DFT results

According to LDA, TiHfMn₂O₆ (R3, #146) (-1% equibiaxial strain in (0001)) has a lattice strain perpendicular to the (0001) planes of 1.010 %.
According to PBE, SnSi₂Ge₃ (I-4m2, #119) (+3% equibiaxial strain in (001)) has a lattice strain perpendicular to the (001) planes of -2.252 %.